First-principles data

TlHg, (110) thin film, about 11 Å thick, with Li for the outermost Hg by PBEsol → work function φ 3.46 eV
rhombohedral AuPt2Ru (R-3m, No. 166), (11-20) face, 6.9 Å film by r²SCAN → work function φ 4.97 eV
In4SnTe5 (I4/mmm), (110) surface, 12.4 Å film by r2SCAN+SOC → work function φ 4.37 eV
hexagonal SnGaHf4N2 (P-6m2, No. 187), (11-20) face, 8.0 Å film by WC → work function φ 3.11 eV
Ti2ZnAl3, (100) film, about 8 Å thick (on the ordered crystal's own axes), with Sn for the outermost Al by HSE06 → work function φ 4.51 eV
rhombohedral CrVTaC2 (R3m, No. 160), (11-20) face, 8.9 Å film by WC → work function φ 3.66 eV
AgZr2Hf, (110) thin film, about 9 Å thick, with Nb for the outermost Zr by r²SCAN → work function φ 3.85 eV
tetragonal Au5Ta (P4/mmm, No. 123), (110) face, 4.1 Å film by PBEsol → work function φ 4.98 eV
B2 ScPt (Pm-3m), (110) surface, 6.9 Å film by r2SCAN+SOC → work function φ 3.77 eV
tetragonal Al2BP2As (I-4m2, No. 119), (100) face, 5.5 Å film by r²SCAN (remark: doubtful) → work function φ 5.34 eV
LaRhAsO (P4/nmm), (100) surface, 4.1 Å film by r²SCAN → work function φ 4.29 eV
Zn4AgLa5, (110) thin film, about 8 Å thick by SOGGA → work function φ 3.12 eV
orthorhombic PdIrSi2 (Pmc21, No. 26), (010) face, 6.1 Å film by r2SCAN+SOC → work function φ 4.32 eV
Ni4Pt5, (001) thin film, about 8 Å thick ({210} on the underlying cubic axes), with Ir for the outermost Ni by MVS (remark: doubtful) → work function φ 4.90 eV
rhombohedral Ga4Ag2PdBa (R-3m, No. 166), (10-10) face, 6.3 Å film by r²SCAN → work function φ 3.70 eV
trigonal TaZr2C2N (P3m1, No. 156), (11-20) face, 4.8 Å film by HSE06 → work function φ 3.43 eV
hexagonal IrLa (P63/mmc, No. 194), (10-10) face, 7.7 Å film by HSE06 → work function φ 2.02 eV
rhombohedral Ni2PtSi4 (R-3m, No. 166), (11-20) face, 3.7 Å film by PBEsol → work function φ 5.09 eV
W3Nb4, (0001) thin film, about 13 Å thick ({111} on the underlying cubic axes), with Cr for the outermost W by PBEsol → work function φ 4.28 eV
tetragonal CrW4V5 (P4/mmm, No. 123), (110) face, 6.4 Å film by HSE06 → work function φ 5.02 eV
Hf2Ti2SnS10, As substituting for S (next to 1 Sn and 2 Ti) in a sheet, 1 in 30 by WC (remark: doubtful) → work function φ 6.12 eV
orthorhombic VTi2Si2Ge (Cmmm, No. 65), (010) face, 12.8 Å film by HSE06 → work function φ 3.78 eV
TaMoB, (001) film, about 8 Å thick (on the ordered crystal's own axes), with Ni for the outermost Mo by r²SCAN → work function φ 4.47 eV
BaCa6 (R-3), (10-10) surface, 9.5 Å film by PBEsol → work function φ 2.71 eV
orthorhombic BiLaTe (Pnma, No. 62), (100) face, 16.0 Å film by PBEsol → work function φ 4.30 eV
tetragonal In4PtSc5 (P4/mmm, No. 123), (110) face, 9.2 Å film by HSE06 → work function φ 3.73 eV
tetragonal Co3Ti2Y (P4/mmm, No. 123), (110) face, 6.3 Å film by r²SCAN → work function φ 3.75 eV
tetragonal Cu4Ni2Ca (I4/mmm, No. 139), (101) face, 11.3 Å film by mBEEF → work function φ 4.52 eV
hexagonal Zn6HfSc2 (P6/mmm, No. 191), (10-10) face, 12.9 Å film by PBEsol → work function φ 4.29 eV
Nb2Ir2In (P4/mbm), (100) surface, 11.5 Å film by rev-vdW-DF2 → work function φ 4.48 eV
AgAl3 (P4/nmm), (100) surface, 7.2 Å film by r²SCAN → work function φ 4.12 eV
V2PtS6, point defect Sn_V in a sheet, 1 in 6 by PBEsol (remark: doubtful) → work function φ 5.73 eV